{"formula": "4H-silicon carbide", "case": "vanadium on the Si site paired with Sc on the Si site, 4H polytype, charge -1, spin 1/2, on the quasi-cubic site of Si and the quasi-cubic site of Si, about C1 symmetry", "xc": "PBEsol on HSE06 geometries", "net unpaired spin on all carbon atoms combined [electrons]": 0.00, "net unpaired spin on all scandium atoms combined [electrons]": 0.00, "net unpaired spin on all silicon atoms combined [electrons]": 0.11, "net unpaired spin on all vanadium atoms combined [electrons]": 0.89}